According to r2SCAN+rVV10, NiPd3Sb4Zr4 [Fmm2] has a N(E) within ~0.4 eV of EF of 0.731 states/eV per atom.